{"compound": "aqueous cleavage of the Hf-O bond of Hf(OH)3-OTi(OH)3 (a cluster model of doped or mixed HfO2) by OH⁻", "system": "hydrolysis reaction, 3 additional explicit waters, etchant concentration 1 mol/L", "method": "ωB97M-V/SMD//B3LYP-D4", "remark": "this method missed its lab check; the change with temperature is unreliable; the metal has fewer neighbors than in many solids, so may react far more easily than its film; the metal may hold too few waters; ωB97M-V's barriers on metals are below measured ones; forms with a further bridge, which can be much lower, were left out", "Gibbs free energy barrier at 80 °C (largest rise from the reactants or any preceding minimum) [kJ mol⁻¹]": 71.4, "log10 of the per-bond transition state theory rate in s⁻¹ at 80 °C in 1 M etchant": 2.3}
{"compound": "Ge-O bond breaking by NH3(aq) in GeO2 modeled as a Ge(OH)3-OGe(OH)3 cluster", "system": "associative attack at 1 molar etchant, with 3 more water molecules included explicitly", "method": "ωB97M-V/SMD//B3LYP-D4", "remark": "this method missed its lab check; the change with temperature is unreliable", "Gibbs free energy barrier at 80 °C (largest rise from the reactants or any preceding minimum) [kJ mol⁻¹]": 70.6, "log10 of the per-bond transition state theory rate in s⁻¹ at 80 °C in 1 M etchant": 2.4}
{"compound": "breaking of the Ge-Si bond in a cluster model of SiGe, Ge(SiH3)(OH)2-SiH3, on reaction with F⁻ in the aqueous phase", "system": "1 further explicit water, etchant at 1 mol/L, associative path", "method": "ωB97M-V/SMD//B3LYP-D4", "remark": "this method missed its lab check; the change with temperature is unreliable; with so few waters the separated reactants lie too high, so the etchant seems too reactive; ωB97M-V's barriers for Ge and SiGe are far above those from measured etch rates", "Gibbs free energy barrier at 80 °C (largest rise from the reactants or any preceding minimum) [kJ mol⁻¹]": 94.3, "log10 of the per-bond transition state theory rate in s⁻¹ at 80 °C in 1 M etchant": -1.1}
{"compound": "Zr-O bond scission by aqueous OH⁻ in Zr(OH)3-OSi(OH)3 (a model cluster for Zr silicate)", "system": "hydrolysis reaction, 3 additional explicit waters, etchant concentration 1 mol/L", "method": "ωB97M-V/SMD//B3LYP-D4", "remark": "this method missed its lab check; the change with temperature is unreliable; the metal has fewer neighbors than in many solids, so may react far more easily than its film; the metal may hold too few waters; ωB97M-V's barriers on metals are below measured ones; forms with a further bridge, which can be much lower, were left out", "Gibbs free energy barrier at 80 °C (largest rise from the reactants or any preceding minimum) [kJ mol⁻¹]": 49.8, "log10 of the per-bond transition state theory rate in s⁻¹ at 80 °C in 1 M etchant": 5.5}
{"compound": "aqueous Si-Si bond oxidation reaction Si(SiH3)F2-SiH3 + H2O2 (cluster model of silicon)", "system": "explicit solvation by 3 extra waters, 1 molar etchant, oxidation in more than one elementary step", "method": "ωB97M-V/SMD//B3LYP-D4", "remark": "this method missed its lab check; the change with temperature is unreliable", "Gibbs free energy barrier at 80 °C (largest rise from the reactants or any preceding minimum) [kJ mol⁻¹]": 75.3, "log10 of the per-bond transition state theory rate in s⁻¹ at 80 °C in 1 M etchant": 1.7}
{"compound": "the aqueous cleavage of the Si-N bond of Si(NHSiH3)2F-NHSiH3 (a cluster model of silicon nitride) by OH⁻", "system": "3 further explicit waters, etchant at 1 mol/L, associative path", "method": "ωB97M-V/SMD//B3LYP-D4", "remark": "this method missed its lab check; the change with temperature is unreliable; ωB97M-V's Si-N barriers are far below those from measured etch rates", "Gibbs free energy barrier at 80 °C (largest rise from the reactants or any preceding minimum) [kJ mol⁻¹]": 61.4, "log10 of the per-bond transition state theory rate in s⁻¹ at 80 °C in 1 M etchant": 3.8}
{"compound": "F⁻-induced Si–N bond scission in Si(NH2)2F-NHSiH3 (a cluster representing silicon nitride) in water", "system": "associative attack at 1 molar etchant, with 4 more water molecules included explicitly", "method": "ωB97M-V/SMD//B3LYP-D4", "remark": "this method missed its lab check; the change with temperature is unreliable; probably overstates the barrier, as another protonated group would leave first; ωB97M-V's Si-N barriers are far below those from measured etch rates", "Gibbs free energy barrier at 80 °C (largest rise from the reactants or any preceding minimum) [kJ mol⁻¹]": 79.4, "log10 of the per-bond transition state theory rate in s⁻¹ at 80 °C in 1 M etchant": 1.1}
{"compound": "Si-O bond breaking by H3PO4(aq) in SiO2 modeled as a Si(OSiH3)F2-OSiH3 cluster", "system": "associative attack at 1 molar etchant, with 3 more water molecules included explicitly", "method": "ωB97M-V/SMD//B3LYP-D4", "remark": "this method missed its lab check; the change with temperature is unreliable", "Gibbs free energy barrier at 80 °C (largest rise from the reactants or any preceding minimum) [kJ mol⁻¹]": 71.8, "log10 of the per-bond transition state theory rate in s⁻¹ at 80 °C in 1 M etchant": 2.2, "Gibbs free energy barrier at 160 °C (largest rise from the reactants or any preceding minimum) [kJ mol⁻¹]": 89.2, "log10 of the per-bond transition state theory rate in s⁻¹ at 160 °C in 1 M etchant": 2.2}
{"compound": "the aqueous cleavage of the Si-O bond of Si(OSiH3)2(CH3)-OSiH3 (a cluster model of a low-k organosilicate) by HF with HCl", "system": "3 further explicit waters, etchant at 1 mol/L, its parts already together, associative path", "method": "ωB97M-V/SMD//B3LYP-D4", "remark": "this method missed its lab check; the change with temperature is unreliable", "Gibbs free energy barrier at 80 °C (largest rise from the reactants or any preceding minimum) [kJ mol⁻¹]": 86.1, "base-10 logarithm of the per-bond Eyring rate in s⁻¹ at 80 °C and a pre-associated etchant concentration of 1 mol L⁻¹": 0.1}
{"compound": "breaking of the Si-N bond in a cluster model of SiBN, Si(OH)3-NHBH2, on reaction with F⁻ in the aqueous phase", "system": "associative attack at 1 molar etchant, with 3 more water molecules included explicitly", "method": "ωB97M-V/SMD//B3LYP-D4", "remark": "this method missed its lab check; the change with temperature is unreliable; ωB97M-V's Si-N barriers are far below those from measured etch rates", "Gibbs free energy barrier at 80 °C (largest rise from the reactants or any preceding minimum) [kJ mol⁻¹]": 106.9, "log10 of the per-bond transition state theory rate in s⁻¹ at 80 °C in 1 M etchant": -2.9}
{"compound": "the aqueous cleavage of the In-P bond of InCl2(H2O)-PH2 (a cluster model of InP) by H3PO4", "system": "3 further explicit waters, etchant at 1 mol/L, a path on which the metal first binds the new group", "method": "ωB97M-V/SMD//B3LYP-D4", "remark": "this method missed its lab check; the change with temperature is unreliable; the metal has fewer neighbors than in many solids, so may react far more easily than its film; the metal may hold too few waters; ωB97M-V's barriers on metals are below measured ones", "Gibbs free energy barrier at 80 °C (largest rise from the reactants or any preceding minimum) [kJ mol⁻¹]": 67.8, "log10 of the per-bond transition state theory rate in s⁻¹ at 80 °C in 1 M etchant": 2.8, "Gibbs free energy barrier at 160 °C (largest rise from the reactants or any preceding minimum) [kJ mol⁻¹]": 85.3, "log10 of the per-bond transition state theory rate in s⁻¹ at 160 °C in 1 M etchant": 2.7}
{"compound": "combined attack of HF and H3O⁺ on a Si(NH2)3-N(CH3)2 cluster representing SiCN with Si–N bond rupture in aqueous medium", "system": "1 M pre-complexed etchant, +3 explicit H2O, associative route", "method": "ωB97M-V/SMD//B3LYP-D4", "remark": "this method missed its lab check; the change with temperature is unreliable; probably overstates the barrier, as another protonated group would leave first; ωB97M-V's Si-N barriers are far below those from measured etch rates", "Gibbs free energy barrier at 80 °C (largest rise from the reactants or any preceding minimum) [kJ mol⁻¹]": 43.6, "base-10 logarithm of the per-bond Eyring rate in s⁻¹ at 80 °C and a pre-associated etchant concentration of 1 mol L⁻¹": 6.4}
{"compound": "aqueous cleavage of the Si-Si bond of SiH(OH)-SiH2 in the ring SiH(OH)(SiH2)3 (a cluster model of amorphous silicon) by HF", "system": "associative attack at 1 molar etchant, with 3 more water molecules included explicitly", "method": "ωB97M-V/SMD//B3LYP-D4", "remark": "this method missed its lab check; the change with temperature is unreliable", "Gibbs free energy barrier at 80 °C (largest rise from the reactants or any preceding minimum) [kJ mol⁻¹]": 64.4, "log10 of the per-bond transition state theory rate in s⁻¹ at 80 °C in 1 M etchant": 3.3}
{"compound": "aqueous cleavage of the Si-H bond of Si(SiH3)3-H (a cluster model of silicon) by F⁻ with NH4⁺", "system": "1 M pre-complexed etchant, +3 explicit H2O, associative route", "method": "ωB97M-V/SMD//B3LYP-D4", "remark": "this method missed its lab check; the change with temperature is unreliable", "Gibbs free energy barrier at 80 °C (largest rise from the reactants or any preceding minimum) [kJ mol⁻¹]": 108.8, "base-10 logarithm of the per-bond Eyring rate in s⁻¹ at 80 °C and a pre-associated etchant concentration of 1 mol L⁻¹": -3.2}
{"compound": "reaction of SiCl(OH)2-Cl with F⁻ in water that breaks the Si–Cl bond", "system": "associative attack at 1 molar etchant, with 3 more water molecules included explicitly", "method": "ωB97M-V/SMD//B3LYP-D4", "remark": "this method missed its lab check; the change with temperature is unreliable", "Gibbs free energy barrier at 80 °C (largest rise from the reactants or any preceding minimum) [kJ mol⁻¹]": 40.1, "log10 of the per-bond transition state theory rate in s⁻¹ at 80 °C in 1 M etchant": 6.9}
{"compound": "reaction of H2O2 with Ge(OH)3–OGeH3 (model compound for GeO2) in water that cleaves the Ge–O linkage but not the reagent's O–O bond", "system": "associative attack at 1 molar etchant, with 3 more water molecules included explicitly", "method": "ωB97M-V/SMD//B3LYP-D4", "remark": "this method missed its lab check; the change with temperature is unreliable", "Gibbs free energy barrier at 80 °C (largest rise from the reactants or any preceding minimum) [kJ mol⁻¹]": 67.6, "log10 of the per-bond transition state theory rate in s⁻¹ at 80 °C in 1 M etchant": 2.9}
{"compound": "aqueous oxidation of the Si-Si bond of Si(OH)-Si at a corner of a ten-atom cage cut from silicon and capped with H, as on a (111) face (a cluster model of silicon) by HO2⁻", "system": "explicit solvation by 3 extra waters, 1 molar etchant, oxidation in more than one elementary step", "method": "ωB97M-V/SMD//B3LYP-D4", "remark": "this method missed its lab check; the change with temperature is unreliable", "Gibbs free energy barrier at 80 °C (largest rise from the reactants or any preceding minimum) [kJ mol⁻¹]": 37.2, "log10 of the per-bond transition state theory rate in s⁻¹ at 80 °C in 1 M etchant": 7.4}
{"compound": "the aqueous cleavage of the In-P bond of In(OH)2(H2O)-PH2 (a cluster model of InP) by water", "system": "3 further explicit waters, in pure water, hydrolysis", "method": "ωB97M-V/SMD//B3LYP-D4", "remark": "this method missed its lab check; the change with temperature is unreliable; rough, as its top isn't a saddle; the metal has fewer neighbors than in many solids, so may react far more easily than its film; the metal may hold too few waters; ωB97M-V's barriers on metals are below measured ones", "Gibbs free energy barrier at 80 °C (largest rise from the reactants or any preceding minimum) [kJ mol⁻¹]": 106.7, "log10 of the Eyring rate constant per bond (s⁻¹) in pure water at 80 °C": -2.9, "Gibbs free energy barrier at 160 °C (largest rise from the reactants or any preceding minimum) [kJ mol⁻¹]": 118.9, "log10 of the Eyring rate constant per bond (s⁻¹) in pure water at 160 °C": -1.4}
{"compound": "aqueous Si(OH)3-F + H2O reaction (Si–F cleavage assisted by H3PO4)", "system": "associative attack at 1 molar etchant, with 3 more water molecules included explicitly", "method": "ωB97M-V/SMD//B3LYP-D4", "remark": "this method missed its lab check; the change with temperature is unreliable", "Gibbs free energy barrier at 80 °C (largest rise from the reactants or any preceding minimum) [kJ mol⁻¹]": 88.3, "log10 of the per-bond transition state theory rate in s⁻¹ at 80 °C in 1 M etchant": -0.2, "Gibbs free energy barrier at 160 °C (largest rise from the reactants or any preceding minimum) [kJ mol⁻¹]": 105.7, "log10 of the per-bond transition state theory rate in s⁻¹ at 160 °C in 1 M etchant": 0.2}
{"compound": "aqueous cleavage of the Si-F bond of Si(SiH3)3-F (a cluster model of silicon after a halogen's etch) by water (helped by NH4⁺)", "system": "3 extra explicit H2O, [etchant] = 1 M, direct route, no adduct", "method": "ωB97M-V/SMD//B3LYP-D4", "remark": "this method missed its lab check; the change with temperature is unreliable", "Gibbs free energy barrier at 80 °C (largest rise from the reactants or any preceding minimum) [kJ mol⁻¹]": 91.8, "log10 of the per-bond transition state theory rate in s⁻¹ at 80 °C in 1 M etchant": -0.7}
{"compound": "wet-etch step in which aqueous HF cleaves the Si-Si bond of the Si(GeH3)2(OH)-SiH3 cluster representing SiGe", "system": "associative attack at 1 molar etchant, with 3 more water molecules included explicitly", "method": "ωB97M-V/SMD//B3LYP-D4", "remark": "this method missed its lab check; the change with temperature is unreliable", "Gibbs free energy barrier at 80 °C (largest rise from the reactants or any preceding minimum) [kJ mol⁻¹]": 104.0, "log10 of the per-bond transition state theory rate in s⁻¹ at 80 °C in 1 M etchant": -2.5}
{"compound": "the aqueous cleavage of the Ge-Si bond of GeH2(SiH3)-SiH3 (a cluster model of SiGe) by NH2O⁻", "system": "3 further explicit waters, etchant at 1 mol/L, direct path with no adduct", "method": "ωB97M-V/SMD//B3LYP-D4", "remark": "this method missed its lab check; the change with temperature is unreliable; ωB97M-V's barriers for Ge and SiGe are far above those from measured etch rates", "Gibbs free energy barrier at 80 °C (largest rise from the reactants or any preceding minimum) [kJ mol⁻¹]": 135.1, "log10 of the per-bond transition state theory rate in s⁻¹ at 80 °C in 1 M etchant": -7.1}
{"compound": "aqueous-phase reaction of HO2⁻ with the silicon cluster model Si(SiH3)2(OH)-SiH3 that breaks the Si–Si bond but not the O–O bond", "system": "associative attack at 1 molar etchant, with 3 more water molecules included explicitly", "method": "ωB97M-V/SMD//B3LYP-D4", "remark": "this method missed its lab check; the change with temperature is unreliable", "Gibbs free energy barrier at 80 °C (largest rise from the reactants or any preceding minimum) [kJ mol⁻¹]": 46.1, "log10 of the per-bond transition state theory rate in s⁻¹ at 80 °C in 1 M etchant": 6.0}
{"compound": "aqueous cleavage of the Zn-O bond of Zn(OH)(H2O)2-OSn(OH)3 (a cluster model of an oxide of In, Ga, Zn or Sn, such as IGZO or ITO) by water", "system": "pure-water hydrolysis, 3 explicit water molecules added", "method": "ωB97M-V/SMD//B3LYP-D4", "remark": "this method missed its lab check; the change with temperature is unreliable; the metal has fewer neighbors than in many solids, so may react far more easily than its film; the metal may hold too few waters; ωB97M-V's barriers on metals are below measured ones; forms with a further bridge, which can be much lower, were left out", "Gibbs free energy barrier at 80 °C (largest rise from the reactants or any preceding minimum) [kJ mol⁻¹]": 25.1, "log10 of the Eyring rate constant per bond (s⁻¹) in pure water at 80 °C": 9.2, "Gibbs free energy barrier at 160 °C (largest rise from the reactants or any preceding minimum) [kJ mol⁻¹]": 26.4, "log10 of the Eyring rate constant per bond (s⁻¹) in pure water at 160 °C": 9.8}